r2SCAN+rVV10 gives Pnma Ni2Si(100) on Cmce Ta3I7(001) (remark: this method failed a lab check: work of separation) an ideal work of separation of 0.64 J/m².
r2SCAN+rVV10 gives cubic Al(111) grown on tetragonal CuAl2(110) an ideal work of separation of 2.02 J/m², a closest atomic contact across the interface of 2.67 angstrom and an interfacial contact potential of -0.37 eV.
r2SCAN+rVV10 gives cubic PrMg2(110) grown on cubic In2O3(110) (remark: this method failed a lab check: work of separation) an ideal work of separation of 2.98 J/m².
r2SCAN+rVV10 predicts that P-4m2 InGaAs2(112) [zincblende (110)] on P-4m2 AlInAs2(112) [zincblende (110)], fit 2 has a work of separation W_sep of 1.59 J/m², a minimum atom–atom separation across the interface of 2.47 angstrom and an interfacial dipole of -0.01 eV.
r2SCAN+rVV10 predicts that hexagonal ZrNi3(0001) grown on orthorhombic Mo2C(010) has an ideal work of separation of 4.38 J/m², a closest atomic contact across the interface of 1.95 angstrom and an interfacial contact potential of 0.51 eV.
r2SCAN+rVV10 predicts that cubic Mo(110) grown on cubic ThRh3(100) has an ideal work of separation of 5.12 J/m², a closest atomic contact across the interface of 2.46 angstrom and an interfacial contact potential of -0.22 eV.
r2SCAN+rVV10 gives cubic CdSe(110) grown on orthorhombic K2Se3(100) an ideal work of separation of 0.55 J/m², a closest atomic contact across the interface of 2.69 angstrom and an interfacial dipole of 0.58 eV.
r2SCAN+rVV10 gives monoclinic SrSiO3(11-1) grown on tetragonal KAgO(110) an ideal work of separation of 0.46 J/m², a closest atomic contact across the interface of 2.45 angstrom and an interfacial dipole of 1.11 eV.
r2SCAN+rVV10 gives orthorhombic LaInO3(100) grown on monoclinic BiScO3(010) an ideal work of separation of 2.49 J/m² and a closest atomic contact across the interface of 2.03 angstrom.
r2SCAN+rVV10 predicts that hexagonal Ti2AlN(0001) grown on cubic Mo(111) has an ideal work of separation of 4.38 J/m², a closest atomic contact across the interface of 2.42 angstrom and an interfacial contact potential of 0.88 eV.
r2SCAN+rVV10 gives cubic Rh2P(100) grown on TiSi2(111) (Fddd) an ideal work of separation of 4.89 J/m², a closest atomic contact across the interface of 2.19 angstrom and an interfacial contact potential of 0.27 eV.
r2SCAN+rVV10 gives trigonal Te(10-10) grown on hexagonal BN(0001) an ideal work of separation of 0.25 J/m², a closest atomic contact across the interface of 3.45 angstrom and an interfacial dipole of 0.22 eV.
r2SCAN+rVV10 gives I41/amd Sn(100) on Ibam SiS2(010) (remark: this method failed a lab check: work of separation) an ideal work of separation of 0.24 J/m².
r2SCAN+rVV10 gives tetragonal MnPd(110) grown on tetragonal Nb5Te4(100) an ideal work of separation of 1.38 J/m², a closest atomic contact across the interface of 2.50 angstrom and an interfacial contact potential of 0.04 eV.
r2SCAN+rVV10 gives tetragonal PaAs2(001) grown on cubic SrS(100) (remark: this method failed a lab check: work of separation) an ideal work of separation of 0.43 J/m².
r2SCAN+rVV10 predicts that Hf(0001) on HfC(001) (rock salt structure) has an ideal work of separation of 3.15 J/m², an interfacial work of adhesion (bounded above by 2γ of the metal) of 3.15 J/m², a θc of 63 ° and an interfacial spacing d of 1.69 angstrom.